crystal  space group  case  experiment  functional  remark  result
aluminum diboride  P6/mmm, hexagonal  (112̄0) surface, 12.0 Å thick film  -  PBEsol  -  calculated E_gap 0.0 eV
TiZr₂HfO₈  I4̄, tetragonal  neutral Hf on the Zr site (Hf_Zr) (8-fold site), 24-site supercell  -  r2SCAN  -  average outward relaxation of the first-neighbor shell around the defect -0.017 Å; largest atomic shift in the host crystal 0.024 Å
Ga₃In₃TeSe₅  Pm, monoclinic  -  -  SevenNet-l3i5 (machine-learned potential)  -  heat of formation -0.4 eV/atom
diiron silicide  P3̄m1, trigonal  (101̄0) surface, 6.8 Å thick film  -  PBE  -  density of states N(E) averaged over approximately E_F ± 0.2 eV 0.812 states/eV per atom; near-E_F spin polarization -20.57 %; maximum site-projected spin moment 2.328 μ_B
AlGaAsSb  R3m, rhombohedral  -  -  PBE  -  lattice constant a 4.223 Å; c 20.75 Å; volumetric mass density 4.561 g cm⁻³; average nearest-neighbor distance 2.543 Å; min. internuclear distance 2.497 Å
GaInPSb  Pm, monoclinic  -  -  PBEsol  -  lattice constant a 6.018 Å; unit cell dimension b 4.205 Å; c 8.477 Å
Zn₂SSe  P3m1, trigonal  neutral Se monovacancy (V_Se) (site 2 of 3), 36-site supercell  -  LDA  -  calculated maximum bandgap in the neighbourhood of the Fermi energy 1.379 eV; calculated electronic gap between occupied and empty levels 1.379 eV
GaAl3O6  R3  neutral Al vacancy (site 3 of 3), 40-atom cell, from the pure elements  -  PBE+D3(BJ)  doubtful: it includes the strain energy of another functional's geometry  E_form 12.4 eV
ZrHf₄N₅  C2/m, monoclinic  H-on-N substitution (H_N) (site 3 of 3), sublattice concentration 1/15  -  PBE  doubtful: it includes the strain energy of another functional's geometry  energy of substitution 3.3 eV
SnCu₂Ag  P2₁/m, monoclinic  -  -  PBE  -  volume 16 Å3/atom
perovskite potassium magnesium fluoride  Pm3̄m, cubic  neutral K monovacancy (V_K), 40-atom simulation cell, with respect to the elemental phases  -  r2SCAN  -  E_form 7.3 eV
Cu4Mn2SnPtS8  Amm2  -  -  MACE-MPA-0 (machine-learned potential)  -  volume 20 Å3/atom
Si₂CGe  Cm, monoclinic  -  -  PBE  -  density of states N(E) averaged over approximately E_F ± 0.4 eV 0.120 states/eV per atom
gamma-copper(I) iodide  F4̄3m, cubic  (110) surface, 8.4 Å thick film  CuI (F-43m): ionisation energy = 5.2 eV  PBE+D3(BJ)  -  E_vac − E_VBM 4.7 eV
alpha-TiCl3  R-3  sheet, 1 layer  -  PBE+D3(BJ)  -  density of states N(E) averaged over approximately E_F ± 0.2 eV 0.687 states/eV per atom; near-E_F spin polarization 99.99 %; maximum site-projected spin moment 0.759 μ_B
Li3PS2Se2  P-421m  (100) surface, 12.3 Å film  -  r2SCAN  -  calculated E_gap 2.2 eV